First-principles data

HSE gives the Se(O) defect in ferroelectric lithium tantalate (1 in 24) a substitutional energy of 5.68 eV. SevenNet-0 (machine-learned potential) predicts that the Bi(Si) defect in CuInSiO4 in Imma (1 in 6) has a substitutional energy of 3.92 eV. r²SCAN predicts that the Br(O) defect (site 2 of 2) in tricalcium tungstate in R-3 (1 in 24) has a substitutional energy of 3.64 eV. LDA gives the Ni(Fe) defect in NbFeB4 in P6/mmm (1 in 4) (remark: doubtful: it includes the strain energy of another functional's geometry) a substitutional energy of 0.59 eV.